Computed values

HSE06 ΔSCF on r²SCAN+rVV10 geometries run on fluorinated monoclinic HfO2(-111), with 18.3 F per nm², N atom (bonded to 2 C and Si) of intact adsorbed SiH(NMe2)3, coverage 0.76 per nm² (remark: not checked against measurements; the surface is metastable, as it has a lower form; a bond of the surface opens) finished: chemical shift ΔEb of the N 1s core level relative to N with 2 C and one Si as bonded neighbours in an isolated HSi(NMe2)3 molecule = 2.99 eV